Simulation summary

Q: What does r2SCAN+rVV10 give for cubic BaF2(111) on top of body-centered cubic W(111) (remark: this method missed its lab check)?
A: The static permittivity of the film along the normal is 7.41.

Task: estimate the r2SCAN+rVV10 result for orthorhombic Si2CN4(100) on top of fcc Ni(110) (remark: this method missed its lab check).
Answer: static permittivity of the film along the normal 5.12

Q: What does r2SCAN+rVV10 give for zircon-type HfSiO4(101) on top of 1L MoS2 (remark: this method missed its lab check)?
A: The static permittivity of the film along the normal is 11.5.